DFT results

[DFT-r2SCAN] Pb₂ZrNbO₆ (space group #160): density of states within about 0.4 eV of the Fermi level = 0.379 states/eV per atom
[DFT-HSE06] (1 1 0) ZrCu₂In surface (space group #225), slab thickness = 6.7 Å: density of states within about 0.2 eV of the Fermi level = 0.471 states/eV per atom
[r²SCAN+D3(BJ)-ATM] rock-salt indium arsenide: density of states within about 0.4 eV of the Fermi level = 0.530 states/eV per atom
[rVV10] Sn₂Ge₆Se₇Te (space group #8), Al_{Ge} (site 1 of 5), 1 in every 12 substituted: substitution energy = -0.1 eV
[MS-B86bl] (1 0 0) α-NbPt₃ surface, slab thickness = 4.6 Å (remark: doubtful: it includes the strain energy of another functional's geometry): surface energy = 2.0 J/m2
[DFT-r2SCAN] SrLaTi₂O₆ (space group #121): density of states within about 0.4 eV of the Fermi level = 0.293 states/eV per atom
[DFT-PBEsol] V₃Cu (space group #223), neutral antisite vanadium on the copper sublattice, calculated in a cell of 32 atoms: mean outward shift of the defect site's first shell of neighbours = -0.004 Å, largest shift of a host atom = 0.016 Å
[DFT-PBEsol] (1 1 0) Mg₄RhNi surface (space group #123), slab thickness = 11.0 Å: surface energy = 1.3 J/m2